intermediate in the aqueous cleavage of the Si-F bond of SiH(SiH3)2-F (a cluster model of silicon after a halogen's etch) by water, 3 further explicit waters, in pure water, associative path; at this point: adduct | B3LYP-D4/C-PCM | Si–F distance to the leaving group: 1.780 Å | internuclear separation R(Si–O) of the new bond: 1.912 Å | ∠(new ligand–central atom–leaving group): 175 deg
otherwise Cl-covered Si(001) with a (2×1) reconstruction, reaction H2S(g) → SH* + H* (dissociative adsorption) at the two atoms of one dimer (bare Si and bare Si), 2.36 nm² cell | transition-state theory on rev-vdW-DF2//r2SCAN+rVV10 (remark: r2SCAN+rVV10 missed its lab check on barriers) | base-10 logarithm of the rate constant (s⁻¹) at 400 °C, with the adsorbed state as the initial state: 11.4 | base-10 logarithm of the rate constant (s⁻¹) at 600 °C, with the adsorbed state as the initial state: 11.7 | base-10 logarithm of the rate constant (s⁻¹) at 800 °C, with the adsorbed state as the initial state: 11.9 | base-10 logarithm of the rate constant (s⁻¹) at 1000 °C, with the adsorbed state as the initial state: 12.0